Ti$_{2}$ReRu (Fm$\bar{3}$m); r2SCAN; net moment 0.0 μB/atom
Sc$_{2}$TiN$_{3}$ (Immm); r2SCAN; net moment 0.0 μB/atom
scheelite-type NaNdW$_{2}$O$_{8}$ (I$\bar{4}$); r2SCAN (remark: 4f moments left out); net moment 0.0 μB/atom
Y$_{16}$Hf$_{15}$MoO$_{56}$ (R$\bar{3}$m); r2SCAN (remark: the magnetic order is undecided); net moment 0.0 μB/atom
Mg3CdS4 (P-43m); r2SCAN; net moment 0.0 μB/atom
ZrTi$_{3}$N$_{4}$ (Cmmm); PBEsol; net moment 0.0 μB/atom
C16 Zr2Ni (I4/mcm); r2SCAN+rVV10; net moment 0.0 μB/atom
SrLaGa$_{4}$ (P6/mmm); revTPSS; net moment 0.0 μB/atom
Li2HfI6 (R-3); r2SCAN+D4; net moment 0.0 μB/atom
Pd$_{9}$Tl$_{2}$Sb (I4mm); r2SCAN; net moment 0.0 μB/atom
Ho$_{6}$OsO$_{12}$ (R$\bar{3}$); r2SCAN+rVV10 (remark: 4f moments left out; the magnetic order is undecided); net moment 0.1 μB/atom
Bi4ZnO9 (P2/c); r2SCAN; net moment 0.0 μB/atom